Calculated properties

When LiCa2AgCl6 (#146) (P = 0.5 GPa) is calculated with LAK, the electron band mass is 0.52 mₑ.
When Cs2SiS3 (#12) (+3% [100] uniaxial strain) is calculated with hybrid DFT (HSE06), the electron band mass is 1.27 mₑ.
We ran hybrid DFT (HSE06) on BeZn3Se4 (#215) (-3% [001] uniaxial strain) and found that its electron band mass is 0.16 mₑ.
We ran DFT (r2SCAN) on post-aragonite CaCO3 (remark: doubtful) and found that its electron band mass is 1.84 mₑ.
When NaP3O4Br2 (#38) is calculated with DFT (r2SCAN), the electron band mass is 0.39 mₑ.
When LiAgPbSe2 (#13) is calculated with DFT-PBEsol, the electron band mass is 0.27 mₑ.
We ran DFT-PBEsol on SrAsP (#33) (remark: doubtful: two programs disagree under PBEsol) and found that its electron band mass is 0.92 mₑ.
When Pb7S5SeTe (#160) is calculated with GAM (remark: doubtful), the electron band mass is 0.18 mₑ.
When K2SnF6 (#225) is calculated with DFT (r2SCAN), the electron band mass is 0.70 mₑ.
When Bi2YS4Cl (#12) is calculated with optB88-vdW, the electron band mass is 0.28 mₑ.
When SrAsH (R3m) (+1.5% biaxial strain in the (0001) plane, other dimensions held) is calculated with vdW-DF-cx, the electron band mass is 0.35 mₑ.
We ran TM on Al6Te2Se3S (#156) (biaxially strained by +2% in the (0001) plane, cell otherwise fixed) and found that its electron band mass is 0.48 mₑ.
When YGe3O6H3 (#160) is calculated with vdW-DF-cx, the electron band mass is 0.85 mₑ.
We ran r²SCAN+D3(BJ) on CBr4 phase II (P = 2 GPa) and found that its electron band mass is 1.96 mₑ.
We ran AM05 on CuAg3Hg2Si2S8 (P1) (at 0.5 GPa) and found that its electron band mass is 0.18 mₑ.
We ran DFT (r2SCAN) on CsBe4P3 (#123) (remark: doubtful) and found that its electron band mass is 0.36 mₑ.
When SrLu2HfO6 (R-3) is calculated with DFT-PBEsol, the electron band mass is 0.43 mₑ.
When C3I3N3 (#167) (P = 1.5 GPa) is calculated with HSE06+D3, the electron band mass is 1.03 mₑ.
We ran r²SCAN+D3(BJ) on Sn4TeS7 (P3m1) (-1.5% biaxial strain in the (0001) plane) and found that its electron band mass is 0.44 mₑ.
We ran r²SCAN+D3(BJ)-ATM on C24H16S2 (P21/c) (at 2 GPa) and found that its electron band mass is 2.03 mₑ.
We ran DFT (r2SCAN) on SrTi3O7 (#11) (uniaxially strained by +2% along [100], zero transverse strain) and found that its electron band mass is 1.68 mₑ.
We ran DFT-PBEsol on Bi2O3 (#114) (ε_biax = -0.5% in the (001) plane) and found that its electron band mass is 0.28 mₑ.
We ran HLE17 on Cs2Hg2S3 (C2/m) and found that its electron band mass is 0.41 mₑ.
When C2H12N12O4 (#15) is calculated with r²SCAN+D3(BJ), the electron band mass is 7.14 mₑ.
When Al2GeSe (#122) (ε_biax = -1.6% in the (001) plane) is calculated with hybrid DFT (HSE06), the electron band mass is 0.33 mₑ.
We ran DFT (r2SCAN) on BaTi2O5 (#62) (biaxially strained by +1.5% in the (100) plane, cell otherwise fixed) and found that its electron band mass is 2.25 mₑ.
We ran SCAN on AgAlPbSe4 (#82) and found that its electron band mass is 0.15 mₑ.
When NbCl5 (#194) is calculated with rev-vdW-DF2 (remark: doubtful), the electron band mass is 3.58 mₑ.
We ran OFR2 on CO2 phase III (P = 4 GPa) and found that its electron band mass is 0.75 mₑ.
When Sr2IrH5 (#107) is calculated with mTASK (remark: doubtful), the electron band mass is 0.91 mₑ.
When Zn3SeTe2 (#21) (ε_biax = -1.5% in the (001) plane) is calculated with DFT-PBEsol, the electron band mass is 0.07 mₑ.
When ScSiO (R-3m) (on the lattice of YSiO) is calculated with DFT (r2SCAN) (remark: doubtful: the gap is so narrow that the bands may be inverted), the electron band mass is 0.85 mₑ.